First-principles data

Task: estimate the r2SCAN+D3(BJ) result for CsH$_2$As in Amm2, no. 38.
Answer: ε$_s$ 8.3

Q: What does r2SCAN give for ordered Zr$_{0.5}$Ti$_{1.5}$N$_2$O in Amm2, no. 38?
A: The ε$_s$ is 25.6.

Q: What does PBEsol give for BiAlF$_6$ in R$\bar{3}$, no. 148?
A: The ε$_s$ is 8.5.

Task: estimate the PBEsol result for CaCu$_2$SiS$_2$Se$_2$ in Fmm2, no. 42 (remark: doubtful: it relaxed to a cell whose proportions differ from the given one's by over 8%).
Answer: ε$_s$ 12.4

Q: What does r2SCAN give for SrSbBiO$_6$ in P312, no. 149 (uniaxially strained by -3% along [11$\bar{2}$0])?
A: The ε$_s$ is 9.7.

Task: estimate the r2SCAN+D3(BJ)-ATM result for ordered Ca$_{0.25}$Sr$_{0.75}$S in P4/mmm, no. 123 (biaxially strained by +1.5% in the (100) plane).
Answer: ε$_s$ 11.6

Task: estimate the r2SCAN result for CaBiS$_2$Br in C2/m, no. 12 (biaxially strained by +1% in the (010) plane).
Answer: ε$_s$ 19.0

Q: What does r2SCAN give for CsInW$_2$O$_8$ in P$\bar{3}$m1, no. 164?
A: The ε$_s$ is 5.6.